First-principles data

| compound | space group | functional | bulk modulus [GPa] |
|---|---|---|---|
| Ba3OsRu2Rh3P6 | No. 22 | PBEsol | 102 |
| Sr4Mg2Bi3P | No. 8 | r2SCAN | 35 |
| Sc6GeTe5 | No. 12 | PET-OMat-S (machine-learned potential) | 58 |
| BaZn2AlGe | I4mm | MACE-MPA-0 (machine-learned potential) | 49 |
| Hf4Zr3TiO4 | No. 8 | MACE-MPA-0 (machine-learned potential) | 172 |
| Ga6Te3SeS2 | No. 8 | PET-OMat-S+D3(BJ) (machine-learned potential) | 23 |
| Ga7P2As3Sb2 | No. 160 | SevenNet-0 (machine-learned potential) | 53 |
| SrCa5Sn10 | Amm2 | r2SCAN | 38 |
| Ca2Pd3Si | No. 166 | MACE-MPA-0 (machine-learned potential) | 96 |
| MgRh2Si | No. 63 | PBEsol | 155 |
| La3YSc4Pt8 | No. 139 | PET-MAD-S 1.6 (machine-learned potential) | 101 |
| SrPdNiAl5 | Imm2 | PET-OMat-S (machine-learned potential) | 74 |